## WHfTeS3 (Cm)
LDA results
remark: doubtful: it includes the strain energy of another functional's geometry
alloy formation enthalpy from the Cm parent compounds WHfTe4 and WHfS4: 15.08 meV/atom

## WHfTe3S (Cm)
rVV10 results
remark: doubtful: the cell and its end members may not have kept one structure
alloy formation enthalpy from the Cm parent compounds WHfTe4 and WHfS4: 23.50 meV/atom